Calculated properties

When Ca on Ge's site in Ge4Se3S (space group P-1) (an ordered alloy, on the 2i site with 1 S + 2 Se neighbours at a mean 2.53 Å) is calculated with HSE, the Ca–S nearest-neighbour bond length for charge 0 is 2.83 angstrom and the displacement of Ca from the lattice site in charge state 0 is 0.48 angstrom.
We ran rev-vdW-DF2 on the band of the Se-H stretch of weakly hydrogen-bonded SeH bonded to Si (one mode per cell) at the reacting site after the step H2Se(g) → SeH* + H* (at the two atoms of one dimer (bare Si and bare Si)) on otherwise Cl-covered Si(001)-2×1 (2.4 nm² cell) (remark: not checked against measurements; the product may have lower forms) and found that its IR intensity per cell with the field normal to the surface is 0.1 km/mol.